DFT results

Be3Zn3S4Se2 in Cm, monoclinic, -0.5% [001] uniaxial strain by DFT-PBE => electron effective mass 0.22 mₑ
Mg5CdO6 in C2/m, monoclinic by DFT-PBE => electron effective mass 0.33 mₑ
YAlO3 in R3m, on the lattice of ScAlO3 by TPSS => electron effective mass 0.67 mₑ
LuScTa2O8 in C2, monoclinic by r²SCAN+rVV10 (remark: doubtful) => electron effective mass 2.06 mₑ
Mo2Se3Te in P-3m1, trigonal by DFT-r2SCAN (remark: doubtful) => electron effective mass 0.63 mₑ
MgLaYO4 in I4mm by DFT-r2SCAN => electron effective mass 0.54 mₑ
Cd4SeTe3 in P3m1, trigonal by DFT-r2SCAN => electron effective mass 0.10 mₑ
Mo3S5Te, 2D form, both in-plane lattice constants changed by +2% by DFT-PBE => electron effective mass 0.44 mₑ
GeCO4 in F-43m, cubic by DFT-PBE => electron effective mass 0.53 mₑ
Sc2AlN3 in C2/m, monoclinic, -4.5% [100] uniaxial strain by DFT-PBE (remark: doubtful: the gap is so narrow that the bands may be inverted) => electron effective mass 0.26 mₑ
Ta3VO10 in Amm2, orthorhombic, -0.8% equibiaxial strain in (001) by DFT-r2SCAN (remark: doubtful) => electron effective mass 1.60 mₑ
H2TaNbO6 in R3, rhombohedral by DFT-PBE (remark: doubtful) => electron effective mass 0.72 mₑ
Na3NbO8 in I-42m, tetragonal by DFT-PBE => electron effective mass 2.41 mₑ
HgZnSn2O6 in R3, rhombohedral by DFT-PBE => electron effective mass 0.13 mₑ
Ba2AlTaO6 in P4/mmm, tetragonal, +2% equibiaxial strain in (001) by DFT-r2SCAN (remark: doubtful) => electron effective mass 0.47 mₑ
WMoS2Se2 in P3m1, trigonal, +2% [11-20] uniaxial strain by GLLB-SC (remark: doubtful) => electron effective mass 0.57 mₑ
K5AuO2I2 in Pbam, at 2 GPa by DFT-PBEsol => electron effective mass 0.80 mₑ
Cd3SeTe2 in Imm2, orthorhombic by TPSS => electron effective mass 0.07 mₑ
YGa2N3 in P3m1, trigonal by DFT-PBEsol => electron effective mass 0.18 mₑ
CdMnCl4, 2D form, +2% in-plane uniaxial strain perpendicular to the shortest lattice vector, other dimensions fixed by PBE+U => electron effective mass 0.47 mₑ
MgAl2SnO6 in R32, rhombohedral, under 8 GPa pressure by DFT (LDA) => electron effective mass 0.35 mₑ
Ga4TeSe3 in P3m1, trigonal, +1.2% [11-20] uniaxial strain by PBE+D3(BJ) => electron effective mass 0.08 mₑ
Cs2Pb2Cl3IBr2 in Pmm2, orthorhombic by DFT-r2SCAN => electron effective mass 0.26 mₑ
BN in P63/mmc, hexagonal, -1% equibiaxial strain in (0001) by GLLB-SC => electron effective mass 0.72 mₑ
Mg2HgS2Se in Cm, monoclinic by DFT (LDA) => electron effective mass 0.18 mₑ
Zn2SSe in P3m1, -3% biaxial strain in the (0001) plane by DFT-PBEsol => electron effective mass 0.14 mₑ
tetragonal HfO2 by rev-vdW-DF2 => electron effective mass 0.78 mₑ
NbVO5 in Cm, monoclinic by RPBE => electron effective mass 1.46 mₑ
GeSiO4 in F-43m, cubic, with the lattice vectors of SnSiO4 by DFT-PBE => electron effective mass 0.35 mₑ
PbSe, 2D form, both in-plane lattice constants changed by -1.2% by DFT-r2SCAN => electron effective mass 0.13 mₑ
calomel (HgCl), -2% equibiaxial strain in (100) by r²SCAN+D3(BJ) => electron effective mass 0.50 mₑ
Sr2Cl2BrI in R3m, rhombohedral, +3.6% equibiaxial strain in (0001) by GLLB-SC => electron effective mass 0.38 mₑ